Compound  Symmetry  System  Functional  Remark  Result
amorphous Ga2O3  -  O atom (neighbours Ga at 1.88 Å (which has 3 O), Ga at 1.97 Å (5 O), Ga at 2.03 Å (4 O); 2.02 Å from the defect) at an O vacancy holding one H (charge 0; as H on metal; the missing O was bonded to 3 Ga; nearest metals Ga at 1.8 Å, Ga at 1.8 Å, Ga at 1.9 Å, Ga at 3.1 Å and Ga at 3.7 Å)  r2SCAN meta-GGA  a learned potential made the glass; this form is never the stable one in HSE06  net s spin on the atom (in its PAW sphere) 0.005 electrons; net p spin on the atom (in its PAW sphere) 0.041 electrons
Cl-covered Mo(110) (5.4 Cl atoms per nm² on the terrace)  -  etch step *MoCl4 + *Cl → MoCl5(g) (the Mo is an adatom, and takes Cl from the terrace), 1.12 nm² cell  r²SCAN+rVV10  -  zero-point correction to the activation barrier -0.01 eV
HCOOH(ad) → HCOO(ad) + H(ad) on EtCp/Ru(0001) (EtCp precoverage 1.3 × 10¹⁴ cm⁻²)  -  1.59 nm² cell  harmonic transition-state theory on rev-vdW-DF2  this method missed its lab check on clean surfaces' barriers  log10 of the forward rate constant in s⁻¹ (200 °C) 12.7; log10 of the forward rate constant in s⁻¹ (300 °C) 12.7; log10 of the forward rate constant in s⁻¹ (400 °C) 12.8; log10 of the backward rate constant in s⁻¹ (300 °C, per site at unit coverages) 2.3
I⁻ + RhO⁺ ion-pair channel of gas-phase RhOI under electron impact  -  -  ωB97M-V//ωB97X-D3(BJ)  not checked against measurements  thermochemical threshold energy at 0 K 7.79 eV
LaAl  Cmcm  r2SCAN structure, axes c < b < a  HSE06 + Boltzmann transport with a constant mean free path  not checked against measurements  transverse orbital magnetoresistance Δρ/ρ (averaged over three axes, with field times mean free path at 100 T nm) 6.8 %; transverse orbital magnetoresistance Δρ/ρ (averaged over three axes, with field times mean free path at 1000 T nm) 140 %; longitudinal orbital magnetoresistance Δρ/ρ (averaged over three axes, with field times mean free path at 100 T nm) 2.2 %; longitudinal orbital magnetoresistance Δρ/ρ (averaged over three axes, with field times mean free path at 1000 T nm) 24 %
pseudomorphic Rh on Pt(110)  -  -  RPBE  the same calculation in r2SCAN+rVV10 missed its lab check on wetting  energy per atom to add monolayer 1 from the unstrained bulk metal (negative if it wets) 0.21 eV; energy per atom to add monolayer 2 from the unstrained bulk metal 0.17 eV; energy per atom to add monolayer 3 from the unstrained bulk metal 0.03 eV; change in surface energy from the first monolayer, against the bulk metal 0.30 J/m²; binding energy per atom of the first monolayer against free atoms (positive if bound) 4.78 eV; energy per atom to bury the first monolayer under the substrate's top layer -0.14 eV
gaseous NFBr2  -  name: dibromofluoroamine  ωB97X-D3(BJ)  -  N-F distance 1.394 Å; N-Br distance (center to ligand) 1.895 Å; Br-N-Br angle 109 degrees; Br-N-F angle 105 degrees
Ni(acac)2 adsorbed on Ni/Si-terminated NiSi(111) precovered with 2.6 Si per nm²  -  1.54 nm² cell, acac: acetylacetonate  RPBE//rev-vdW-DF2  the same calculation in rev-vdW-DF2 missed its lab check on clean surfaces  adsorption energy (negative if bound) 0.61 eV
V_Sn in free-standing phosphorene-like (puckered) monolayer SnS  -  -  HSE06 hybrid DFT  one charge is never the lowest in HSE06 (negative U); an unsure charge correction; such values missed their lab check  transition level above valence band (+2/+1) 0.24 eV; transition level below conduction band (+2/+1) 1.99 eV; transition level relative to the vacuum level (+2/+1) -4.97 eV
gas-phase reaction SiHMe(OEt)2 → SiHMe(OH)(OEt) + C2H4  -  -  transition-state theory on ωB97M-V//PBE0-D3(BJ)  not checked against measurements  log10 of the high-pressure rate constant in s⁻¹ (200 °C) -15.9; log10 of the high-pressure rate constant in s⁻¹ (300 °C) -10.8; log10 of the high-pressure rate constant in s⁻¹ (400 °C) -7.1
the aqueous equilibrium [Ru(H2O)6]³⁺ + C6H12NO4⁻ ⇌ [Ru(C6H12NO4)(H2O)2]²⁺ + 4 H2O  -  ligand, in any protonation state: bicinate  r²SCAN-D4/SMD//B3LYP-D4 with no outer waters  the same calculation in ωB97M-V/SMD missed its lab check; the method's mean absolute error on like measurements is 8.8 log units  log10 of the binding constant at 25 °C 33.1
formation of the [RuF(OH)4(H2O)]⁻ anion by H⁺ release from aqueous [RuF(OH)3(H2O)2]  -  -  ωB97M-V/SMD//B3LYP-D4 with 12 explicit outer waters  this method missed its lab check; the method's mean absolute error on like measurements is 1.6 log units; a structure keeps a stray imaginary mode  pKa at 25 °C 5.3; standard Gibbs energy of reaction at 25 °C 30.0 kJ/mol
the reaction CH2NH2* → CH2NH* + H* on Si-terminated C49-TiSi2(021) (axes a < c < b)  -  -  r²SCAN+rVV10//rev-vdW-DF2  not checked against measurements; the surface itself rearranges  reaction energy (each species adsorbed separately) 0.04 eV
O vacancy with 2 Al in place of Zr and Hf beside it near the interface of orthorhombic Hf0.5Zr0.5O2(100) on amorphous SiO2  -  0.7 Å into the orthorhombic Hf0.5Zr0.5O2 from interface 1  HSE06 hybrid DFT  one site in one model; a hybrid's energy for a metal is a doubtful reference; not checked against measurements  passivation reaction energy (negative if exothermic) exchanging atoms with fcc Al, hcp Zr and hcp Hf (Fermi level at mid-gap of orthorhombic Hf0.5Zr0.5O2) 4.03 eV
the gas-phase dissociation BEt3 → BEt2 + C2H5  -  -  CCSD(T)//ωB97X-D3(BJ)  not checked against measurements  bond dissociation energy at 0 K 4.26 eV
dimolybdenum nitride  I4_1/amd  aluminum atoms randomly occupying molybdenum lattice sites, 3.1 per 100 lattice sites, or 5% of the Mo sites  DFT (PBEsol)  the perfect host distorts too; even the perfect host changes shape in PBEsol, so it may not keep this structure  density of states at the Fermi level 0.57 states/(eV atom)
the gas-phase ligand exchange Pt(MeCp)(CH3)3 + AlCl3 → Pt(CH3)3Cl + Al(MeCp)Cl2  -  -  transition-state theory with Eckart tunneling on PBE0-D3(BJ)//ωB97X-D3(BJ)  not checked against measurements; in ωB97M-V at 300 °C it's limited by the products' separation, so only an upper bound; overstated, as the saddle lies below the reactants  log10 of the rate constant in cm³ molecule⁻¹ s⁻¹ (100 °C, high-pressure limit) -20.4; log10 of the rate constant in cm³ molecule⁻¹ s⁻¹ (200 °C, high-pressure limit) -17.8; log10 of the rate constant in cm³ molecule⁻¹ s⁻¹ (300 °C, high-pressure limit) -16.1; log10 of the rate constant in cm³ molecule⁻¹ s⁻¹ (400 °C, high-pressure limit) -15.0
the reaction Al(CH3CH(CH2)CH3)3* → Al(CH3CH(CH2)CH3)2* + CH3CH(CH2)CH3* on Al-terminated θ-CuAl2(001) precovered with 1.6 CH3CH(CH2)CH3 per nm²  -  1.83 nm² cell  harmonic transition-state theory on r²SCAN+rVV10//rev-vdW-DF2  the same calculation in rev-vdW-DF2 missed its lab check on clean surfaces' barriers; counts from the reactant's rearranged layer; the top may be too high, as its layer is in a higher form than the reactant's; no saddle, as the path falls straight to the products; may be too fast, as any rise to the separated fragments isn't counted  log10 of the reaction probability per collision from the gas (300 °C, if the layer doesn't block it) 0.0
amorphous HfO2 surface with an OH density of 6.7 nm⁻²  -  reaction O-[C6H11]* + MoCl5 → O-MoCl4* + [C6H11]Cl at a full inhibitor layer of 3-hexyne (bound by hexyne + H* → C6H11*; 2.5 per nm²), less one molecule per cell,, 1.19 nm² cell, gas at 10 Pa  transition-state theory on HSE06-D3(BJ)//r²SCAN+rVV10  not checked against measurements; one patch of a glass that a learned potential made; with estimated vibrations  log10 of the rate constant of the reaction from the adsorbed state in s⁻¹ (400 °C) -6.2
bare Ni(111)  -  surface Ni atom (bonded to 9 Ni; level with the surface's top heavy atom; one of 16 alike)  r²SCAN on r²SCAN+rVV10 geometries  -  Bader charge of Ni (ground state) -0.03 e; Bader charge of Ni (with the core hole, counting its charge) 0.12 e; local spin moment of Ni (ground state) 0.79 μB; local spin moment of Ni (with the core hole) -0.04 μB
amorphous form of In2O3  -  O atom (neighbours In at 2.07 Å (which has 4 O), In at 2.13 Å (4 O), In at 2.26 Å (5 O), In at 2.29 Å (5 O); 3.95 Å from the defect) at an O vacancy (charge +2; the missing O was bonded to 4 In; nearest metals In at 2.2 Å, In at 2.3 Å, In at 2.3 Å, In at 2.7 Å and In at 3.6 Å), 1 eV broadening, energy scale calibrated to ZnO's measured peak  LAK with a full core hole on r²SCAN geometries  such values missed their lab check; a learned potential made the glass; includes a lasting rearrangement of the glass  onset of the O K-edge absorption (where the cross-section reaches 0.25 Mb) 531.67 eV; centroid of the O K-edge absorption (over 528 to 548 eV) 538.06 eV; peak energy of the O K-edge absorption (1st of 2 peaks) 533.1 eV; peak energy of the O K-edge absorption (2nd of 2 peaks) 538.2 eV
the gas-phase reaction Si(CH3)3(N(CH3)2) + SiH(OSiH3)3 → Si(CH3)3(Si(OSiH3)3) + HN(CH3)2  -  second reactant: a molecular model of a hydride; surface modeled: silica  ωB97M-V//ωB97X-D3(BJ)  not checked against measurements  reaction enthalpy at 298 K 74.0 kJ/mol; Gibbs energy of reaction at 100 °C and 1 bar 74.5 kJ/mol; Gibbs energy of reaction at 200 °C and 1 bar 75.0 kJ/mol; Gibbs energy of reaction at 300 °C and 1 bar 75.6 kJ/mol; Gibbs energy of reaction at 400 °C and 1 bar 76.3 kJ/mol
amorphous form of InGaZnO4  -  O atom (bonded to 2 In, 1 Ga and 1 Zn at 1.84 to 2.29 Å), defect-free, quenched sample 3  r²SCAN with semicore states  such values missed their lab check; a learned potential made the glass  quadrupole coupling C_Q of ¹⁷O -1.59 MHz
adsorbate-free Ir(111)  -  C atom (bonded to 3 H and C; C-C 1.53 Å) of intact adsorbed Ru(EtCp)2, coverage 0.98 per nm²  r²SCAN ΔSCF on r²SCAN+rVV10 geometries  not checked against measurements; partly dissociated, with a bond stretched by over 18%; at best metastable, as a reacted form is lower; the hole is probably overscreened in this small cell; a charge-transfer final state, so the main line may lie higher  core-level C 1s binding-energy shift (relative to C bonded to 3 H and C in gaseous Ru(EtCp)2, after adding the adsorbate-free surface's work function) 1.06 eV; final-state (screening) part of the C 1s shift (relative to C bonded to 3 H and C in gaseous Ru(EtCp)2, after adding the adsorbate-free surface's work function) -0.96 eV
surface reaction SiCl3F* → SiCl2F* + Cl* on the Ni-terminated δ-Ni2Si(100) surface (axes b < a < c)  -  -  harmonic transition-state theory on RPBE//rev-vdW-DF2  the reactant is unbound in this method, so this means little  log10 of the forward rate constant in s⁻¹ (200 °C) 8.1; log10 of the forward rate constant in s⁻¹ (300 °C) 8.8; log10 of the forward rate constant in s⁻¹ (400 °C) 9.4
Al2O3(0001) (α phase, clean surface)  -  ordered monolayer of the thiol C11H24S (R-SH → RS* + H*, R = undecyl, H* on a surface anion), 5.11 molecules per nm², 1 per cell  r²SCAN+rVV10 on rev-vdW-DF2 geometries  this kind of calculation missed its lab check; such changes were mostly too negative  change in work function on coating (the step in the vacuum level, with no band bending) 0.64 eV
polar o-phase (Pca21) Hf0.5Zr0.5O2 (011) film with 12 layers of metal ions and vacuum on both sides  -  polar axis c, Hf and Zr in alternate planes, with 1 × (OH⁻ added on the positive face and H⁺ added on the negative face) per 37 Å² cell  r²SCAN on r²SCAN+rVV10 geometries  not checked against measurements; rough, as the bare film leaves this phase  energy change from the bare film (per pair of charges put on the faces, taking up H2O, negative if favorable) -1.535 eV
tantalum nitride  P-6m2  WC-type structure, in compression along [10-10], other stresses relaxed  r2SCAN meta-GGA  -  true compressive stress (at 0.8% compressive strain) 4.84 GPa; true compressive stress (at 2% compressive strain) 12.6 GPa; true compressive stress (at 4% compressive strain) 26.7 GPa; true compressive stress (at 6% compressive strain) 41.7 GPa; true compressive stress (at 8% compressive strain) 57.2 GPa; true compressive stress (at 10% compressive strain) 72.5 GPa
wurtzite GaN with Dy on 4.17% of the cation sites  -  stress-free, one quasi-random Ga46Dy2N48 cell, single domain  DFT-LDA  the same calculation in r2SCAN+rVV10 missed its lab check  piezoelectric constant d33 3.5 pm/V; piezoelectric constant d31 -1.8 pm/V; piezoelectric constant d15 -3.7 pm/V; piezoelectric constant d33,f of a clamped film (along c) 2.44 pm/V
AlN (wurtzite), Zn content 16.7% and Ti content 16.7% of cation sites  -  (0001) film at +2% biaxial strain, one quasi-random Al32Zn8Ti8N48 cell  r2SCAN meta-GGA  the same calculation in r2SCAN+rVV10 missed its lab check  optical permittivity perpendicular to c 5.31; optical permittivity along c 5.62
gas-phase dissociation CuCp(C2Me2) → Cu(C2Me2) + Cp  -  C2Me2: 2-butyne  r²SCAN-D4//ωB97X-D3(BJ)  not checked against measurements  bond dissociation energy at 0 K 3.63 eV
dissociation of adsorbed CH3NCH2CH2N into adsorbed CH2NCH2CH2N and H on the Al/Ni-terminated NiAl(110) surface  -  -  RPBE//rev-vdW-DF2  -  activation barrier from the adsorbed reactant 1.12 eV